DFT results

r2SCAN shifted to the HSE06 gap gives CaSb3O(PO4)3 (P2_1/m, monoclinic) a n (λ = 589 nm, E at 34° to a) of 1.85, a real part of the refractive index for E ∥ b at 589 nm of 1.96 and a n(589 nm) at 49° from c of 1.98.
r2SCAN shifted to the HSE06 gap gives superfluorous phase B (Mg10Si3O14F4) a refractive index along the a axis at 589 nm of 1.62, a real part of the refractive index for E ∥ b at 589 nm of 1.61 and a refractive index n in the crystallographic c direction at λ = 589 nm of 1.61.
r2SCAN shifted to the HSE06 gap gives ZnGaAlSe4 (I-4, tetragonal) a RI at 589 nm (polarization ⊥ c) of 2.64 and a refractive index n in the crystallographic c direction at λ = 589 nm of 2.65.
r2SCAN shifted to the HSE06 gap + spin-orbit coupling gives FrH2I (Pmmn, orthorhombic) a refractive index along the a axis at 589 nm of 1.74, a real part of the refractive index for E ∥ b at 589 nm of 1.79 and a refractive index n in the crystallographic c direction at λ = 589 nm of 1.76.
r2SCAN+U shifted to the HSE06 gap gives K2Ni(CO3)2 (R-3m, rhombohedral) a RI at 589 nm (polarization ⊥ c) of 1.73 and a refractive index n in the crystallographic c direction at λ = 589 nm of 1.54.
r2SCAN+rVV10 shifted to the HSE06 gap gives GeSe (I4/m) a RI at 589 nm (polarization ⊥ c) of 4.26 and a refractive index n in the crystallographic c direction at λ = 589 nm of 6.53. In experiments on GeSe (Pnma), the refractive index is 4.25 (at 589 nm).
r2SCAN+rVV10 shifted to the HSE06 gap gives Li2TcI6 (R-3, rhombohedral) a RI at 589 nm (polarization ⊥ c) of 3.55 and a refractive index n in the crystallographic c direction at λ = 589 nm of 3.47.
r2SCAN+U shifted to the HSE06 gap gives FePaGe2O8 (I-4m2, tetragonal) a RI at 589 nm (polarization ⊥ c) of 2.13 and a refractive index n in the crystallographic c direction at λ = 589 nm of 2.16.
r2SCAN shifted to the HSE06 gap gives Ag2Cr2SbS6 (C2/m, monoclinic) a refractive index n for 589 nm light polarised normal to (001) of 2.98, a real part of the refractive index for E ∥ b at 589 nm of 3.90 and a refractive index along the a axis at 589 nm of 4.40.
r2SCAN+rVV10 shifted to the HSE06 gap predicts that C10H8N6O4Tl2 (P21/c) has a n (λ = 589 nm, E at 33° to a) of 1.71, a n(589 nm) at 21° from c of 2.01 and a real part of the refractive index for E ∥ b at 589 nm of 2.04.
r2SCAN shifted to the HSE06 gap + spin-orbit coupling predicts that Ca3MgTe4 (P4/mmm) has a RI at 589 nm (polarization ⊥ c) of 2.75 and a refractive index n in the crystallographic c direction at λ = 589 nm of 2.74.
r2SCAN shifted to the HSE06 gap gives CuAlF5 (Immm) a refractive index along the a axis at 589 nm of 1.43, a real part of the refractive index for E ∥ b at 589 nm of 1.41 and a refractive index n in the crystallographic c direction at λ = 589 nm of 1.44.
r2SCAN+rVV10 shifted to the HSE06 gap predicts that CsAu2PSe4 (I222, orthorhombic) has a refractive index along the a axis at 589 nm of 2.82, a real part of the refractive index for E ∥ b at 589 nm of 2.71 and a refractive index n in the crystallographic c direction at λ = 589 nm of 2.57.
r2SCAN+U shifted to the HSE06 gap gives Ba2YWO6 (R-3m, rhombohedral) a RI at 589 nm (polarization ⊥ c) of 2.02 and a refractive index n in the crystallographic c direction at λ = 589 nm of 2.04.
r2SCAN+rVV10 shifted to the HSE06 gap predicts that Y7CoCl12 (R-3, rhombohedral) has a RI at 589 nm (polarization ⊥ c) of 1.62 and a refractive index n in the crystallographic c direction at λ = 589 nm of 1.93.
r2SCAN shifted to the HSE06 gap predicts that Ba3Rh2O9 (R-3c, rhombohedral) has a RI at 589 nm (polarization ⊥ c) of 3.17 and a refractive index n in the crystallographic c direction at λ = 589 nm of 3.64.
r2SCAN+U shifted to the HSE06 gap predicts that ZnMnSn2O6 (R3, rhombohedral) has a RI at 589 nm (polarization ⊥ c) of 2.05 and a refractive index n in the crystallographic c direction at λ = 589 nm of 2.00.
r2SCAN shifted to the HSE06 gap gives Na3Y(PO4)2 (C2/m, monoclinic) a n(589 nm) at 21° from c of 1.61, a real part of the refractive index for E ∥ b at 589 nm of 1.61 and a n (λ = 589 nm, E at 21° to a) of 1.63.
r2SCAN+rVV10 shifted to the HSE06 gap predicts that HgS2O6F2 (P-3) has a RI at 589 nm (polarization ⊥ c) of 1.64 and a refractive index n in the crystallographic c direction at λ = 589 nm of 1.57.
r2SCAN shifted to the HSE06 gap predicts that Rb3KCu2F9 (P-3m1, trigonal) has a RI at 589 nm (polarization ⊥ c) of 1.40 and a refractive index n in the crystallographic c direction at λ = 589 nm of 1.45.
r2SCAN+rVV10 shifted to the HSE06 gap predicts that Pb3SI3Br (P21/m) has a n(589 nm) at 7° from c of 2.74, a n(589 nm) nearly ⊥ bc of 2.83 and a real part of the refractive index for E ∥ b at 589 nm of 2.86.
r2SCAN shifted to the HSE06 gap gives Na3Bi2ScO6 (C2/m) a refractive index n for 589 nm light polarised normal to (001) of 2.15, a real part of the refractive index for E ∥ b at 589 nm of 2.36 and a refractive index along the a axis at 589 nm of 2.36.
r2SCAN+rVV10 shifted to the HSE06 gap gives Cs3Br3F (C2/m, monoclinic) a refractive index along a* (λ = 589 nm) of 1.64, a real part of the refractive index for E ∥ b at 589 nm of 1.89 and a refractive index n in the crystallographic c direction at λ = 589 nm of 2.27.
r2SCAN shifted to the HSE06 gap gives Cu2SiO3 (Imm2, orthorhombic) a refractive index along the a axis at 589 nm of 2.11, a real part of the refractive index for E ∥ b at 589 nm of 2.00 and a refractive index n in the crystallographic c direction at λ = 589 nm of 2.15.